DFT-r2SCAN predicts that cubic GaAl3As4 in P-43m has an empirically estimated Vickers hardness of 6.877 GPa, a speed of sound (longitudinal, polycrystalline) of 5.771 km/s, a transverse acoustic velocity v_T in polycrystalline form of 3.336 km/s and a θ_D^el of 388.6 K.
DFT-PBEsol gives hexagonal NiY6Sb2 in P-62m (remark: doubtful: the average over energy may be far from the value at the Fermi level itself, and can even change the other way) a density of states within about 0.4 eV of the Fermi energy of 1.216 states/eV per atom.
DFT-PBEsol gives the (010) surface of Ba2Zn2PAsO in Cm (8.1 Å film) a surface energy σ of 0.8 J/m2.
DFT-HSE06 predicts that Si-site Al in orthorhombic SiGe in Pmmn (1/16 substitution) has a substitution energy E_sub of 0.7 eV.
optB86b-vdW gives tetragonal CrTi2CN2 in I4mm (remark: not the ground state) a density of states within about 0.4 eV of the Fermi energy of 0.374 states/eV per atom, a spin polarisation of the electronic states near the Fermi level of 7.76 % and a maximum site-projected spin moment of 2.281 Bohr magnetons.
DFT-PBEsol gives Nb-site Sn in ilmenite-type NbLiO3 (1/8 substitution) a total spin magnetic moment of the cell of 1 Bohr magnetons and a maximum site-projected spin moment of 0.185 Bohr magnetons.
DFT-PBEsol predicts that orthorhombic Al5NiPt2Cu2 in Amm2 has a K_0 of 163 GPa.
r2SCAN+rVV10 predicts that neutral Si on the Fe site in cubic Fe8Mn3Si5 in Pm-3m (32-atom supercell, elemental reference states) (remark: doubtful) has an E_f of 1.2 eV.